DFT results

Crystal  Case  Method  Remark  Quadrupole coupling C_Q of ¹⁷O [MHz]
reduced-density amorphous InGaZnO₄ (ρ = 5.24 g cm⁻³)  O atom (bonded to 1 In, 2 Ga and 1 Zn at 1.85 to 2.39 Å), sample 2, generated by quenching, no defect introduced  r2SCAN with semicore states  such values missed their lab check; a learned potential made the glass; the sign means little, as η is near 1  4.25